DFT results

## amorphous ZrO2 between TiN(001) electrodes with 5.2 more O per nm², O atom (bonded to 2 Ti at 1.92 to 2.09 Å and 1 Zr at 2.03 Å; 2.5 Å from the defect's centre; 1.8 Å into the amorphous ZrO2 from the electrode's outer plane) at interstitial O (1.7 Å into the amorphous ZrO2 from the electrode's outer plane) in a stack
r²SCAN ΔSCF results
remark: atoms' shifts narrowly missed their lab check; one small model of the interface; includes a wider rearrangement of the stack; atoms move off their sites; the shift's zero is unsure by a few tenths of an eV
O 1s CLS vs. the mean BE 3–5.5 Å from the metal in defect-free a-ZrO2: -0.44 eV

## adsorbed H atom on the Al-terminated RuAl(100) surface precovered with 22.3 Ru atoms/nm², 1.07 nm² cell
r²SCAN+rVV10//rev-vdW-DF2 results
remark: the same calculation in rev-vdW-DF2 missed its lab check on clean surfaces; the surface itself rearranges; may include the slab's own magnetism; the layer rearranges into a lower form than its reference; the layer is metastable
energy of formation from H2(g): -0.89 eV
adsorption energy difference from the bare surface (positive if weaker): -0.79 eV

## [TiCl(H2O)5]²⁺ + Cl⁻ = [TiCl2(H2O)4]⁺ + H2O in aqueous solution
ωB97M-V/C-PCM//B3LYP-D4 with no outer waters results
remark: the same calculation in ωB97M-V/SMD missed its lab check
log stability constant (log₁₀ K) at 25 °C: 7.8

## hydroxylated monoclinic HfO2(-111), with 2.3 terminal OH and 2.3 bridging OH per nm², band of the antisymmetric C-H stretch of CH3 bonded to Si (6 modes per cell) at the reacting site after the step O-H* + SiMe3Cl → O-SiMe3* + HCl, 1.3 nm² cell
rev-vdW-DF2 results
remark: not checked against measurements; the product may have lower forms
IIR per cell (E ⊥ surface): 19 km/mol

## TiN(100) surface carrying 2.8 adsorbed fluorine atoms per nm², with no adsorbates beforehand, reaction 1/2 F2(g) → F(surface), 0.71 nm² cell
rev-vdW-DF2//r²SCAN+rVV10 results
remark: not checked against measurements
average ΔE of reaction over the coverage range from zero to the present coverage: -4.28 eV
mean reaction energy between 1.4 nm⁻² and this coverage: -4.24 eV

## gas-phase ion-pair formation e⁻ + SiMeBr2 → SiMeBr⁺ + Br⁻ + e⁻
CCSD(T)//ωB97X-D3(BJ) results
remark: not checked against measurements
thermodynamic threshold (T = 0 K): 7.84 eV

## gas-phase dissociation Hf(OEt)4⁻ → Hf(OEt)3 + OEt⁻
ωB97M-V//ωB97X-D3(BJ) results
remark: not checked against measurements; the ion is at best metastable
ΔE of dissociation at 0 K: 2.79 eV

## MoO2Cl2* + H* → MoO2Cl* + HCl* step on the (321) surface of Mo
RPBE//rev-vdW-DF2 results
remark: this method puts whole depositions too far uphill
ΔE_rxn (species adsorbed separately): 2.05 eV